DFT results

formula	symmetry	system	method	remark	isotropic ²⁷Al hyperfine coupling a [MHz]	axial ²⁷Al hyperfine coupling b (A∥ = a + 2b) [MHz]
alpha-Al2O3	-	F-on-O substitution complexed with an Al vacancy defect, charge 0, spin 1, about C1 symmetry, nucleus: Al with 6 O at 1.84 to 2.00 Å, 1.87 Å from the atom with the most spin	HSE06	the isotropic part lacks core polarization	-10.0	0.58
wurtzite AlN	P63mc	C on N's site next to interstitial H, charge -1, spin 1/2, about Cs symmetry, nucleus: Al with 4 N at 1.90 to 1.93 Å and 1 H at 2.10 Å, 2.1 Å from the atom with the most spin, mean of 2 alike	PBEsol on HSE06 geometries	this charge is never the stable one; the isotropic part lacks core polarization	-3.03	3.55